(001)-oriented polar orthorhombic Hf0.5Zr0.5O2 (space group Pca2_1) between short-circuited titanium-terminated TiN(111) electrodes, 8 cation planes thick, ordered alloy, rock-salt TiN strained to fit the film, abrupt single-domain model, polarization counted from cubic fluorite, with Ta in place of all the outermost cations and 1/2 O added for each outermost cation at its top interface, polarized away from the top interface / r2SCAN+rVV10 (remark: not checked against measurements; the film became distorted at an interface) / out-of-plane polarization in the film's middle as a share of the bulk's 83 %
hexagonal wurtzite Zn0.67Mg0.33O(0001) slab between the V-terminated (111) surfaces of two VN electrodes shorted together, 8 cation planes thick, ordered alloy with zigzag chains of the rarer cation, rock-salt VN strained to fit the film, single domain / r2SCAN+rVV10 (remark: not checked against measurements; an electrode reconstructed; an interface reacted; carriers spilled into the film in r2SCAN+rVV10, so barriers and fields reflect a pinned band edge, not the interface) / out-of-plane polarization in the film's middle as a share of the bulk's 105 %
wurtzite Al0.67Sc0.33N(0001) film sandwiched between two Pt(111) electrodes under short-circuit boundary conditions, 8 cation planes thick, ordered alloy with zigzag chains of the rarer cation, fcc Pt strained to fit the film, abrupt single-domain model, with Nb in place of the metal of the electrode's first plane at its top interface, polarized away from the top interface / r2SCAN+rVV10 (remark: not checked against measurements; an electrode reconstructed) / out-of-plane polarization in the film's middle as a share of the bulk's 107 %
wurtzite Al0.86Sc0.14N(0001) capacitor with Mo-terminated MoN(0001) electrodes under short-circuit boundary conditions, 8 cation planes thick, ordered alloy with zigzag chains of the rarer cation, NiAs-type MoN strained to fit the film, abrupt single-domain model / r2SCAN+rVV10 (remark: not checked against measurements) / out-of-plane polarization in the film's middle as a share of the bulk's 102 %
zero-bias MIM junction of FE Hf0.5Zr0.5O2(001) (Pca2_1) with W(110) on both sides, 8 cation planes thick, ordered alloy, bcc W strained to fit the film, abrupt single-domain model, polarization counted from cubic fluorite, with Mo in place of all the outermost cations and 1 O added for each outermost cation at its top interface, polarized away from the top interface / r2SCAN+rVV10 (remark: not checked against measurements) / out-of-plane polarization in the film's middle as a share of the bulk's 97 %
wurtzite Ga0.67Sc0.33N(0001) capacitor with Ti-terminated TiB2(0001) electrodes under short-circuit boundary conditions, 8 cation planes thick, ordered alloy with zigzag chains of the rarer cation, AlB2-type TiB2 strained to fit the film, single domain / r2SCAN+rVV10 (remark: not checked against measurements; the electrode is strained by up to 5.3%; an interface reacted) / out-of-plane polarization in the film's middle as a share of the bulk's 103 %
a shorted capacitor of polar (Pca21) Hf0.5Zr0.5O2 (111) between Rh(111) electrodes, 6 cation planes thick, ordered alloy, fcc Rh strained to fit the film, abrupt single-domain model, polarization counted from cubic fluorite, with 1 O removed for each outermost cation at its top interface, polarized toward the top interface / r2SCAN+rVV10 (remark: not checked against measurements) / out-of-plane polarization in the film's middle as a share of the bulk's 78 %